Calculations on HfS4V [I-4] (NSP calculation) with MS-B86bl yield a density of states within about 0.4 eV of the Fermi energy of 0.823 states/eV per atom.